When Na2MgCl2Br2 (Cmmm) is calculated with DFT-PBEsol, the crystal density is 2.788 g/cc, the average nearest-neighbor distance is 2.643 angstrom, the unit-cell parameter a is 7.892 angstrom, the cell length b is 11.73 angstrom, the lattice parameter c is 3.874 angstrom and the average nearest-neighbor distance at the 6-coordinate Na site is 2.843 angstrom. We ran DFT (r2SCAN) on CuSn (P6/mmm) and found that its crystal density is 7.902 g/cc, its average nearest-neighbor distance is 2.716 angstrom, its unit-cell parameter a is 5.379 angstrom, its lattice parameter c is 4.585 angstrom and its average nearest-neighbor distance at the 10-coordinate Cu site is 2.721 angstrom. When Pb4SnS5 (R-3m) is calculated with hybrid DFT (HSE06), the crystal density is 7.043 g/cc, the average nearest-neighbor distance is 2.960 angstrom, the unit-cell parameter a is 4.194 angstrom, the lattice parameter c is 51.43 angstrom and the average nearest-neighbor distance at the 6-coordinate Sn site is 2.922 angstrom. When Rb2TiClBr5 (I4mm) is calculated with hybrid DFT (HSE06), the crystal density is 3.628 g/cc, the average nearest-neighbor distance is 2.743 angstrom, the unit-cell parameter a is 7.537 angstrom, the lattice parameter c is 10.53 angstrom and the average nearest-neighbor distance at the 6-coordinate Ti site is 2.478 angstrom. We ran DFT-PBEsol on CeGd2In3 (P4/mmm) and found that its crystal density is 8.609 g/cc, its average nearest-neighbor distance is 3.280 angstrom, its unit-cell parameter a is 3.366 angstrom, its lattice parameter c is 13.61 angstrom and its average nearest-neighbor distance at the 12-coordinate Gd site is 3.305 angstrom. We ran HSE06+D3 on HfClI3 (P63mc) and found that its crystal density is 4.008 g/cc, its average nearest-neighbor distance is 2.508 angstrom and its d_avg (Hf site to first-shell neighbours) is 2.286 angstrom. When TaSi4C5 (P3m1) is calculated with DFT (r2SCAN), the crystal density is 5.279 g/cc, the average nearest-neighbor distance is 1.913 angstrom, the unit-cell parameter a is 3.129 angstrom, the lattice parameter c is 13.11 angstrom and the average nearest-neighbor distance at the 4-coordinate Ta site is 2.065 angstrom. We ran DFT-PBEsol on GdAg2In (P4/mmm) (P4/mmm ordering, 67% unlike pairs) and found that its crystal density is 9.478 g/cc, its average nearest-neighbor distance is 2.985 angstrom, its unit-cell parameter a is 7.073 angstrom and its lattice parameter c is 6.834 angstrom. When Pt2CuAl4 (I4/mmm) is calculated with DFT (r2SCAN), the crystal density is 8.933 g/cc, the average nearest-neighbor distance is 2.660 angstrom, the unit-cell parameter a is 2.836 angstrom, the lattice parameter c is 25.97 angstrom and the average nearest-neighbor distance at the 13-coordinate Pt site is 2.761 angstrom. We ran hybrid DFT (HSE06) on Cs2CaSnO4 (P-1) (atomic ordering with P-1 symmetry) and found that its crystal density is 5.813 g/cc, its average nearest-neighbor distance is 2.358 angstrom, its unit-cell parameter a is 6.969 angstrom, its cell length b is 7.863 angstrom and its lattice parameter c is 9.077 angstrom. When Li3AuCl4 (R3m) is calculated with DFT-PBEsol, the crystal density is 3.534 g/cc, the average nearest-neighbor distance is 2.344 angstrom, the unit-cell parameter a is 3.867 angstrom, the lattice parameter c is 39.14 angstrom and the average nearest-neighbor distance at the 4-coordinate Au site is 2.551 angstrom. When TiMo2TaSe8 (P-6m2) is calculated with r2SCAN+rVV10, the crystal density is 6.758 g/cc, the average nearest-neighbor distance is 2.556 angstrom, the unit-cell parameter a is 3.390 angstrom, the lattice parameter c is 25.98 angstrom and the average nearest-neighbor distance at the 3-coordinate Se site is 2.556 angstrom. When CrBiTe2 (R-3m) is calculated with DFT (r2SCAN), the crystal density is 7.128 g/cc, the average nearest-neighbor distance is 2.808 angstrom, the unit-cell parameter a is 3.866 angstrom, the lattice parameter c is 27.87 angstrom and the average nearest-neighbor distance at the 3-coordinate Te site is 2.704 angstrom. When NiPtSn8 (C222) is calculated with DFT (r2SCAN), the crystal density is 8.550 g/cc, the average nearest-neighbor distance is 2.723 angstrom, the unit-cell parameter a is 6.365 angstrom, the cell length b is 11.54 angstrom, the lattice parameter c is 6.365 angstrom and the average nearest-neighbor distance at the 8-coordinate Pt site is 2.809 angstrom. We ran DFT (r2SCAN) on Ga5As2Bi3 (I-4m2) and found that its crystal density is 6.662 g/cc, its average nearest-neighbor distance is 2.615 angstrom, its unit-cell parameter a is 4.296 angstrom, its lattice parameter c is 30.39 angstrom and its average nearest-neighbor distance at the 4-coordinate Bi site is 2.705 angstrom. When BaIrSiO6 (P312) is calculated with DFT (r2SCAN), the crystal density is 6.018 g/cc, the average nearest-neighbor distance is 1.908 angstrom, the unit-cell parameter a is 4.992 angstrom, the lattice parameter c is 5.799 angstrom and the average nearest-neighbor distance at the 6-coordinate Si site is 1.794 angstrom. We ran hybrid DFT (HSE06) on MgCd2HgTe4 (P3m1) (P3m1 order with 10% unlike pairs) and found that its crystal density is 5.700 g/cc, its average nearest-neighbor distance is 2.827 angstrom, its unit-cell parameter a is 4.623 angstrom and its lattice parameter c is 30.22 angstrom. When BaCa2AlO4F (I4/mcm) is calculated with hybrid DFT (HSE06), the crystal density is 4.502 g/cc, the average nearest-neighbor distance is 2.090 angstrom, the unit-cell parameter a is 6.653 angstrom, the lattice parameter c is 10.92 angstrom and the average nearest-neighbor distance at the 4-coordinate Al site is 1.777 angstrom. When TaRhAu (I4mm) is calculated with DFT (r2SCAN), the crystal density is 16.29 g/cc, the average nearest-neighbor distance is 2.710 angstrom, the unit-cell parameter a is 3.367 angstrom, the lattice parameter c is 8.649 angstrom and the average nearest-neighbor distance at the 14-coordinate Ta site is 2.957 angstrom. When TaW2 (Fd-3m) is calculated with DFT (r2SCAN), the crystal density is 17.59 g/cc, the average nearest-neighbor distance is 2.788 angstrom, the unit-cell parameter a is 7.456 angstrom and the average nearest-neighbor distance at the 6-coordinate W site is 2.636 angstrom. When HfSnPtSe6 (P3m1) is calculated with r2SCAN+D3(BJ), the crystal density is 7.345 g/cc, the average nearest-neighbor distance is 2.626 angstrom, the unit-cell parameter a is 3.757 angstrom, the lattice parameter c is 17.87 angstrom and the average nearest-neighbor distance at the 6-coordinate Hf site is 2.666 angstrom. We ran DFT-PBEsol on Co2Pt3Pd2 (C2/m) (antiferromagnetic order between adjacent (010) planes) and found that its crystal density is 15.74 g/cc and its average nearest-neighbor distance is 2.631 angstrom. When KLaTi2O6 (Amm2) is calculated with DFT-PBEsol, the crystal density is 5.208 g/cc, the average nearest-neighbor distance is 2.087 angstrom, the unit-cell parameter a is 7.805 angstrom, the cell length b is 5.496 angstrom, the lattice parameter c is 5.496 angstrom and the average nearest-neighbor distance at the 6-coordinate Ti site is 1.954 angstrom. Experiment gives CuGaO2 (R-3m) a density of 6.034 g/cm³ (X-ray). We ran DFT-PBEsol on CuGaO2 (copper gallium oxide) (C2) (atomic ordering with I-4 symmetry) and found that its crystal density is 5.911 g/cc and its average nearest-neighbor distance is 1.896 angstrom. When SrTiSb (I4/mmm) is calculated with DFT (r2SCAN), the crystal density is 5.136 g/cc, the average nearest-neighbor distance is 3.031 angstrom, the unit-cell parameter a is 4.388 angstrom, the lattice parameter c is 17.28 angstrom and the average nearest-neighbor distance at the 8-coordinate Ti site is 3.010 angstrom. We ran DFT-PBEsol on CsBrF2 (R-3m) and found that its crystal density is 3.395 g/cc, its average nearest-neighbor distance is 2.229 angstrom, its unit-cell parameter a is 4.880 angstrom, its lattice parameter c is 17.84 angstrom and its average nearest-neighbor distance at the 6-coordinate Cs site is 2.989 angstrom. Experiment gives NbP (tetragonal, I41md) a density of 6.5 g/cm³ (298 K). We ran DFT (r2SCAN) on NbP (niobium phosphide) (Pnma) and found that its crystal density is 6.780 g/cc, its average nearest-neighbor distance is 2.454 angstrom, its unit-cell parameter a is 5.973 angstrom, its cell length b is 4.337 angstrom, its lattice parameter c is 4.685 angstrom and its average nearest-neighbor distance at the 2-coordinate P site is 2.495 angstrom. We ran DFT-PBEsol on NpCo2 (Fd-3m) ((001)-plane biaxial strain: +1.5%) and found that its crystal density is 15.18 g/cc, its average nearest-neighbor distance is 2.497 angstrom, its minimum first-shell distance around Np is 2.740 angstrom, its largest Np–ligand distance in the first coordination shell is 2.934 angstrom and its out-of-plane strain normal to (001) is -2.731 %. When Au3VO4 (I-42m) is calculated with DFT (r2SCAN), the crystal density is 9.485 g/cc, the average nearest-neighbor distance is 1.959 angstrom, the unit-cell parameter a is 4.898 angstrom, the lattice parameter c is 10.30 angstrom and the average nearest-neighbor distance at the 4-coordinate Au site is 2.333 angstrom. We ran DFT-PBEsol on KMgCuTe2 (P2/c) and found that its crystal density is 4.175 g/cc, its average nearest-neighbor distance is 2.742 angstrom, its unit-cell parameter a is 8.220 angstrom, its cell length b is 6.116 angstrom, its lattice parameter c is 6.595 angstrom and its lattice angle β of the conventional cell is 113.5 degrees. When Ga4Sb3As7 (R3) is calculated with DFT (r2SCAN), the crystal density is 5.311 g/cc, the average nearest-neighbor distance is 2.496 angstrom, the unit-cell parameter a is 10.46 angstrom, the lattice parameter c is 11.58 angstrom and the average nearest-neighbor distance at the 4-coordinate Sb site is 2.801 angstrom. When Mg7Cd (P-6m2) is calculated with DFT (r2SCAN), the crystal density is 2.680 g/cc, the average nearest-neighbor distance is 3.129 angstrom, the unit-cell parameter a is 6.293 angstrom, the lattice parameter c is 5.105 angstrom and the average nearest-neighbor distance at the 12-coordinate Cd site is 3.138 angstrom.